| formula | symmetry | method | result |
|---|---|---|---|
| Co$_2$NiRh | I-4m2 | r2SCAN with spin–orbit coupling | magnetocrystalline anisotropy K 0.34 MJ/m³; E$_{MCA}$ 0.033 meV per magnetic atom; anisotropy field B$_a$ 0.60 T; magnetic hardness parameter κ 0.46; upper bound on (BH)_max 385 kJ/m³ |
| FrCoO$_2$ | Cmcm | r2SCAN with spin–orbit coupling | magnetocrystalline anisotropy K 0.048 MJ/m³; E$_{MCA}$ 0.028 meV per magnetic atom |
| Sc$_3$FeGa$_5$ | Amm2 | r2SCAN with spin–orbit coupling | magnetocrystalline anisotropy K 0.12 MJ/m³; E$_{MCA}$ 0.11 meV per magnetic atom |
| Fe$_4$CoAl | P4/mmm | r2SCAN with spin–orbit coupling | magnetocrystalline anisotropy K -1.13 MJ/m³; E$_{MCA}$ -0.10 meV per magnetic atom |
| Ni$_4$PtCu$_4$ | I4/mmm | r2SCAN with spin–orbit coupling | magnetocrystalline anisotropy K 1.60 MJ/m³; E$_{MCA}$ 0.26 meV per magnetic atom |
| LaFe2Al | Pmma | r2SCAN with spin–orbit coupling | magnetocrystalline anisotropy K 0.047 MJ/m³; E$_{MCA}$ 0.011 meV per magnetic atom |
| orthorhombic MnRaN2 | Cmce | r2SCAN with spin–orbit coupling | magnetocrystalline anisotropy K 0.13 MJ/m³; E$_{MCA}$ 0.056 meV per magnetic atom |
| TiV$_5$Cr$_6$ | Immm | r2SCAN with spin–orbit coupling | magnetocrystalline anisotropy K 0.0021 MJ/m³; E$_{MCA}$ 0.0002 meV per magnetic atom |